DFT results

* Ag$_{2}$ZnSiSe$_{4}$ [I$\bar{4}$], (100) face, film thickness 12.0 Å: DFT-PBE nearest-neighbor distance averaged over all atoms 2.382 Å, vertical distance between the film's topmost and bottommost nuclei 12.40 Å, minimum interatomic distance 2.214 Å
* TaW$_{2}$Mo$_{2}$ [C2/m], (100) face, film thickness 19.4 Å: DFT-r2SCAN nearest-neighbor distance averaged over all atoms 2.684 Å, vertical distance between the film's topmost and bottommost nuclei 17.90 Å, minimum interatomic distance 2.599 Å
* Ag [Fm-3m], (001) surface, 8.1 Å film: DFT-PBEsol nearest-neighbor distance averaged over all atoms 2.838 Å, vertical distance between the film's topmost and bottommost nuclei 6.009 Å, minimum interatomic distance 2.838 Å
* Si$_{3}$H, two-dimensional structure, F-terminated in place of the outermost H: DFT-PBEsol nearest-neighbor distance averaged over all atoms 1.975 Å, geometric thickness (center to center of the outermost atoms) 10.27 Å
* Sr$_{3}$P$_{4}$ [Fdd2], (010) face, film thickness 12.9 Å: DFT-r2SCAN nearest-neighbor distance averaged over all atoms 2.581 Å, vertical distance between the film's topmost and bottommost nuclei 11.41 Å, minimum interatomic distance 2.219 Å
* fluorite-type platinum dialuminide, (111) face, film thickness 10.2 Å: DFT-PBEsol nearest-neighbor distance averaged over all atoms 2.515 Å, vertical distance between the film's topmost and bottommost nuclei 8.060 Å, minimum interatomic distance 2.495 Å
* half-Heusler ScNiSb [F$\bar{4}$3m], (110) face, film thickness 14.9 Å: DFT-PBEsol nearest-neighbor distance averaged over all atoms 2.554 Å, vertical distance between the film's topmost and bottommost nuclei 13.03 Å, minimum interatomic distance 2.407 Å
* Al$_{5}$As$_{2}$Sb$_{3}$ [I$\bar{4}$m2], (100) face, film thickness 4.2 Å: DFT-PBEsol nearest-neighbor distance averaged over all atoms 2.505 Å, vertical distance between the film's topmost and bottommost nuclei 3.506 Å, minimum interatomic distance 2.391 Å
* fluorite-type nickel disilicide, (111) face, film thickness 12.4 Å: DFT (LDA) nearest-neighbor distance averaged over all atoms 2.302 Å, vertical distance between the film's topmost and bottommost nuclei 10.63 Å, minimum interatomic distance 2.283 Å
* AgCuIn4 [I422], (100) surface, 10.2 Å film: DFT-r2SCAN nearest-neighbor distance averaged over all atoms 2.732 Å, vertical distance between the film's topmost and bottommost nuclei 8.852 Å, minimum interatomic distance 2.691 Å
* tetragonal molybdenum disilicide, (001) face, film thickness 11.7 Å: DFT-PBEsol nearest-neighbor distance averaged over all atoms 2.544 Å, vertical distance between the film's topmost and bottommost nuclei 10.21 Å, minimum interatomic distance 2.498 Å
* Ge$_{2}$Si [I4/mmm], two-dimensional structure, 3-layer slab: rev-vdW-DF2 nearest-neighbor distance averaged over all atoms 2.711 Å, geometric thickness (center to center of the outermost atoms) 13.64 Å, mean interlayer spacing ⟨d⟩ 5.361 Å
* W$_{2}$MoS$_{4}$Se$_{2}$ [Cm], two-dimensional structure, 2-layer slab: PBE+D3(BJ) nearest-neighbor distance averaged over all atoms 2.432 Å, geometric thickness (center to center of the outermost atoms) 9.479 Å, mean interlayer spacing ⟨d⟩ 6.167 Å
* Zr$_{3}$CN$_{2}$ [Immm], (001) face, film thickness 19.5 Å: DFT-PBEsol nearest-neighbor distance averaged over all atoms 2.250 Å, vertical distance between the film's topmost and bottommost nuclei 17.64 Å, minimum interatomic distance 2.167 Å
* Ni$_{2}$GeSi [P2$_{1}$], (100) face, film thickness 4.5 Å: DFT (LDA) nearest-neighbor distance averaged over all atoms 2.300 Å, vertical distance between the film's topmost and bottommost nuclei 3.157 Å, minimum interatomic distance 2.243 Å
* tetragonal molybdenum dioxide, (001) face, film thickness 7.9 Å: DFT-PBEsol nearest-neighbor distance averaged over all atoms 1.901 Å, vertical distance between the film's topmost and bottommost nuclei 5.991 Å, minimum interatomic distance 1.874 Å
* sinoite (disilicon dinitride oxide), (010) face, film thickness 11.0 Å: DFT-PBEsol nearest-neighbor distance averaged over all atoms 1.655 Å, vertical distance between the film's topmost and bottommost nuclei 9.733 Å, minimum interatomic distance 1.610 Å
* Zr$_{2}$TaC$_{3}$ [P$\bar{3}$m1], (10$\bar{1}$0) face, film thickness 11.2 Å: DFT-r2SCAN nearest-neighbor distance averaged over all atoms 2.191 Å, vertical distance between the film's topmost and bottommost nuclei 10.05 Å, minimum interatomic distance 2.058 Å
* calcium plumbate [Pbam], (010) face, film thickness 9.9 Å: DFT-PBE nearest-neighbor distance averaged over all atoms 2.224 Å, vertical distance between the film's topmost and bottommost nuclei 8.709 Å, minimum interatomic distance 2.142 Å
* CaHfNP [R3m], (11$\bar{2}$0) face, film thickness 3.5 Å: DFT-PBE nearest-neighbor distance averaged over all atoms 2.235 Å, vertical distance between the film's topmost and bottommost nuclei 2.579 Å, minimum interatomic distance 1.998 Å
* GaAl$_{2}$P$_{2}$As [P3m1], (11$\bar{2}$0) face, film thickness 5.9 Å: DFT-PBEsol nearest-neighbor distance averaged over all atoms 2.361 Å, vertical distance between the film's topmost and bottommost nuclei 4.520 Å, minimum interatomic distance 2.326 Å
* CaAl$_{2}$PbSi [P3m1], (11$\bar{2}$0) face, film thickness 4.3 Å: DFT-PBE nearest-neighbor distance averaged over all atoms 2.659 Å, vertical distance between the film's topmost and bottommost nuclei 3.537 Å, minimum interatomic distance 2.480 Å
* boron phosphide [Fmm2], two-dimensional structure, 1L: rev-vdW-DF2 nearest-neighbor distance averaged over all atoms 1.855 Å, geometric thickness (center to center of the outermost atoms) 0.000 Å, unit-cell parameter a 3.213 Å
* BiCuSeO [P4/nmm], (100) surface, 7.9 Å film: DFT-PBE nearest-neighbor distance averaged over all atoms 2.290 Å, vertical distance between the film's topmost and bottommost nuclei 6.088 Å, minimum interatomic distance 2.138 Å